Computed values

| compound | symmetry | case | method | remark | result |
|---|---|---|---|---|---|
| AgAlTi2 | P4/mmm | - | HSE12 | doubtful: a missing or small moment may come from starting with too little spin, or none | average DOS within approximately ±0.2 eV of the Fermi level 0.712 states/eV per atom; mean magnitude of the group velocity on the Fermi surface 4.327 10⁵ m/s |
| HfCuZn | P-6m2 | - | MS0 | - | average DOS within approximately ±0.2 eV of the Fermi level 0.613 states/eV per atom; mean magnitude of the group velocity on the Fermi surface 4.958 10⁵ m/s |
| ZrAuGe2 | P4/mmm | - | TPSS | doubtful: the k-mesh, or the interpolation on it, may be too coarse | average DOS within approximately ±0.2 eV of the Fermi level 0.423 states/eV per atom |
| HgGa7 | Fm-3m | - | LDA | - | average DOS within approximately ±0.2 eV of the Fermi level 0.381 states/eV per atom |
| CoFe2 | P-3m1 | biaxially strained by -1.5% in the (0001) plane | r²SCAN | - | average DOS within approximately ±0.2 eV of the Fermi level 0.315 states/eV per atom; near-EF spin polarization -21.00 %; largest atomic spin magnetic moment 2.936 μ_B; elastic strain energy 6.969 meV/atom; half-trace of the in-plane stress tensor (compression negative) -6.887 GPa |
| Pt2CuGa | Fm-3m | - | r²SCAN+D3(BJ)-ATM | - | average DOS within approximately ±0.2 eV of the Fermi level 0.442 states/eV per atom; mean magnitude of the group velocity on the Fermi surface 6.731 10⁵ m/s |
| Pt2AuAl | P4/mmm | on the lattice of Pt2CuAl | HSE12 | - | average DOS within approximately ±0.2 eV of the Fermi level 0.109 states/eV per atom |
| SnGe5C2 | Cmm2 | - | HSE03 | - | average DOS within approximately ±0.2 eV of the Fermi level 0.082 states/eV per atom |
| PtV3Hf2 | R-3m | - | HSE06 | - | average DOS within approximately ±0.2 eV of the Fermi level 0.621 states/eV per atom |
| AuLaAs | P3m1 | - | MS-B86bl | - | average DOS within approximately ±0.2 eV of the Fermi level 0.626 states/eV per atom; mean magnitude of the group velocity on the Fermi surface 3.910 10⁵ m/s |
| alpha′-Ag3In | Pm-3m | - | AM05 | - | average DOS within approximately ±0.2 eV of the Fermi level 0.295 states/eV per atom; mean magnitude of the group velocity on the Fermi surface 12.24 10⁵ m/s |
| TiPdNiAu | I-4m2 | - | revTPSS | - | average DOS within approximately ±0.2 eV of the Fermi level 0.400 states/eV per atom; mean magnitude of the group velocity on the Fermi surface 4.447 10⁵ m/s |